## Nb3B2(001) slab [P4/mbm, #127], outermost layer 2 Nb, subsurface NbB2
r²SCAN results
E_vac − EF: 4.20 eV
measured: Nb3B2 (P4/mbm): work function 3.35 eV (extrapolated to 0 K from linear high-temperature dependence)

## Sn3RhNi2Sc3(10-10) slab [P-62m, #189], outermost layer ScRhSn, subsurface Sn
r²SCAN results
E_vac − EF: 4.27 eV

## Ti2S3(10-10) slab [R-3, #148], outermost layer Ti2S3, subsurface Ti2S3
r²SCAN results
E_vac − EF: 4.95 eV

## InPd2Ca5(001) slab [I4/mcm, #140], outermost layer half a plane of In, subsurface 2 Ca
r²SCAN results
E_vac − EF: 3.59 eV

## Sn2CdAs2(10-11) slab [R-3m, #166], outermost layer half a plane of Cd, subsurface Sn
r2SCAN+rVV10 results
E_vac − EF: 4.36 eV

## CaIn [I4/mmm], (001) surface, ending in half a plane of Ca over Ca
r²SCAN results
E_vac − EF: 2.66 eV

## Hf6N5(001) slab [C2/m, #12], outermost layer half a plane of N, subsurface 3 Hf
r²SCAN results
E_vac − EF: 4.71 eV

## YbNi4Cd [F-43m], (110) surface, ending in YbNi2Cd over 2 Ni
r²SCAN results
E_vac − EF: 3.54 eV

## Al3Ru2(101) slab [I4/mmm, #139], outermost layer Ru, subsurface Al
r²SCAN results
E_vac − EF: 3.90 eV

## CsCl-type RhMg(111) slab, outermost layer Mg, subsurface Rh
r²SCAN results
E_vac − EF: 3.57 eV

## BaV8O16 [P-1], (001) surface, ending in half a plane of O over 2 V
r²SCAN results
E_vac − EF: 4.83 eV

## half-Heusler SnPtTh(100) slab, outermost layer ThSn, subsurface Pt
r²SCAN results
E_vac − EF: 3.17 eV

## Ag2HgSnTe2S2 [Fmm2], (010) surface, ending in HgSnS2 over Ag2Te2
r2SCAN+rVV10 results
E_vac − EF: 5.30 eV

## Zn2IrCa(010) slab [Cmcm, #63], outermost layer Ca, subsurface 2 Zn
r²SCAN results
E_vac − EF: 2.58 eV

## NiNbP2(100) slab [Pnma, #62], outermost layer P, subsurface P and NbNi
r²SCAN results
E_vac − EF: 4.90 eV

## Ti5C4O [R-3m], (10-110) surface, ending in Ti5C4O over Ti5C4O
r²SCAN results
E_vac − EF: 3.62 eV

## Co2Al5 [P63/mmc], (0001) surface, ending in half a plane of Al over 3 Al
r²SCAN results
E_vac − EF: 3.74 eV

## FeMnTiGe(110) slab [F-43m, #216], outermost layer FeMnTiGe, subsurface FeMnTiGe
r²SCAN results
E_vac − EF: 4.32 eV

## Au3PdMg4(10-11) slab [R-3m, #166], outermost layer Au, subsurface Mg, Au, Mg and Pd
r²SCAN results
E_vac − EF: 4.02 eV

## Hf2PtAl3 [R-3m], (01-12) surface, ending in half a plane of Hf over 2 Al
r²SCAN results
E_vac − EF: 3.78 eV

## Rh5ScY4(001) slab [P4/mmm, #123], outermost layer Rh, subsurface Sc
r²SCAN results
E_vac − EF: 3.99 eV

## Pt8V(100) slab [I4/mmm, #139], outermost layer Pt, subsurface 2 Pt
r²SCAN results
E_vac − EF: 5.31 eV

## ScFeGe [P-62m], (0001) surface, ending in Fe3Ge2 over Sc3Ge
r²SCAN results
E_vac − EF: 4.79 eV

## Pt2Ba(100) slab [Fd-3m, #227], outermost layer half a plane of Ba, subsurface 2 Pt
r²SCAN results
E_vac − EF: 2.66 eV

## RuNiSc(011) slab [Imma, #74], outermost layer half a plane of Sc, subsurface Ni2Ru
r²SCAN results
E_vac − EF: 3.25 eV

## InAuYb(0001) slab [P-62m, #189], outermost layer Yb3Au, subsurface Au2In3
r²SCAN results
E_vac − EF: 3.06 eV

## SnPtY(10-10) slab [P-62m, #189], outermost layer Y, subsurface Pt
r²SCAN results
E_vac − EF: 3.30 eV

## Ag2CuSnSe4 [I-4], (001) surface, ending in half a plane of AgCu over 2 Se
r2SCAN+rVV10 results
E_vac − EF: 4.36 eV

## CoMn2Ge(010) slab [Imm2, #44], outermost layer CoMn2Ge, subsurface CoMn2Ge
r²SCAN results
E_vac − EF: 4.49 eV

## CrNdOSe2(100) slab [C2/m, #12], outermost layer Se, subsurface 2 Cr
r²SCAN results
E_vac − EF: 4.13 eV

## InAu3Ca3(001) slab [Pnma, #62], outermost layer half a plane of Ca, subsurface Au
r²SCAN results
E_vac − EF: 3.05 eV

## Sc5O2 [C2/c], (331) surface, ending in Sc5O2 over Sc5O2
r²SCAN results
E_vac − EF: 3.05 eV